Q: What does r2SCAN+rVV10 give for the band of the O-H stretch of OH bonded to Si (one mode per cell) at the reacting site after the step O-H* + O-SiMe2(NMe2)* → (O)2SiMe2* + HNMe2 (earlier: SiMe2(NMe2)2 binds at O-H and loses NMe2 as HNMe2) on OH-terminated amorphous SiO$_2$ (4.1 OH nm⁻²) (1.5 nm² cell) (remark: such values missed their lab check in r2SCAN+rVV10; one small patch, and a learned potential made the glass; the product may have lower forms)?
A: The harmonic frequency is 3841 cm⁻¹, the anharmonic wavenumber estimated from a Morse potential is 3653 cm⁻¹ and the harmonic vibrational frequency upon H-to-D isotopic substitution is 2797 cm⁻¹.

Q: What does PW6B95-D3(BJ)//ωB97X-D3(BJ) give for the prereaction complex for the ligand exchange WO$_2$Cl$_2$(g) + AlI$_3$(g) → WO$_2$ClI(g) + AlClI$_2$(g) (singlet) (remark: not checked against measurements)?
A: The enthalpy relative to the separated reactants at 298 K is -108.7 kJ/mol.